Simulation summary

At the PBEsol level, LaAgAsF [P4/nmm, No. 129] shows an average DOS within approximately ±0.2 eV of the Fermi level of 0.029 states/eV per atom.

At the r2SCAN level, Y₂Cu₂Te [P-6m2, No. 187] shows an average DOS within approximately ±0.2 eV of the Fermi level of 0.591 states/eV per atom.

At the LDA level, Pb₂Cd₂SeTe₃ [I4/mmm, No. 139] shows an average DOS within approximately ±0.2 eV of the Fermi level of 0.297 states/eV per atom.

At the WC level, In₂RuAlO₆ [R-3, No. 148] (cell parameters taken from Bi₂RuAlO₆) shows an average DOS within approximately ±0.2 eV of the Fermi level of 0.457 states/eV per atom, a DOS spin polarization near E_F of -98.65 % and a highest spin magnetic moment among all atomic sites of 0.787 μ_B.

At the PBEsol level, PdPtGe [P6₃mc, No. 186] ((0001) biaxial strain, ε = -2.4%) shows an average DOS within approximately ±0.2 eV of the Fermi level of 0.312 states/eV per atom, an energy difference ΔE with respect to the unstrained lattice of 11.52 meV atom⁻¹ and an average in-plane normal stress (+ tensile, − compressive) of -4.808 GPa.

At the r2SCAN level, Ag₄Sn [C2/m, No. 12] ((100) biaxial strain, ε = +2.4%) shows an average DOS within approximately ±0.2 eV of the Fermi level of 0.249 states/eV per atom and an average in-plane normal stress (+ tensile, − compressive) of 1.509 GPa.

According to PBEsol, Ni₂GeSi [P2₁/m, No. 11] ((001) biaxial strain, ε = +1%) has an average DOS within approximately ±0.2 eV of the Fermi level of 0.261 states/eV per atom, an energy difference ΔE with respect to the unstrained lattice of 2.120 meV atom⁻¹ and an average in-plane normal stress (+ tensile, − compressive) of 2.732 GPa.

According to r2SCAN, Fe₂Ni₇ [P-62m, No. 189] ((10-10) biaxial strain, ε = +1.2%) has an average DOS within approximately ±0.2 eV of the Fermi level of 0.829 states/eV per atom, a DOS spin polarization near E_F of -66.16 %, a highest spin magnetic moment among all atomic sites of 2.994 μ_B, an energy difference ΔE with respect to the unstrained lattice of 3.235 meV atom⁻¹ and an average in-plane normal stress (+ tensile, − compressive) of 4.109 GPa.